1. triclinic Bi4Ge5RuO18 (space group P1): r²SCANh volume 14.7 Å³/atom
2. AgMg2InS4 (space group Cm): r²SCAN density 3.52 g/cm³, energy above competing phases 37 meV/atom, cohesive energy 3.64 eV/atom